DFT results

| Crystal | Symmetry | Case | Functional | Remark | Result |
|---|---|---|---|---|---|
| ordered CdSe0.5Te0.5 | P3m1 | (0001)-plane biaxial strain: +2.4% | PBE | doubtful: the gap is so narrow that the bands may be inverted | hole conductivity effective mass (directional harmonic mean) 0.123 m₀ |
| PbSiCl6 | C2 | +1.2% uniaxial strain along [100] | PBE+D3(BJ) | - | computed band gap Eg 3.5 eV |
| Ba2RuNbO6 | P4/mmm | - | rSCAN | - | average DOS within approximately ±0.2 eV of the Fermi level 0.198 states/eV per atom; degree of spin polarisation around EF -71.16 %; maximum spin magnetic moment on a single atom 0.875 Bohr magnetons |
| Mo2SeTe3 | P3m1 | - | HSE06 | - | computed lowest direct bandgap 1.056 eV |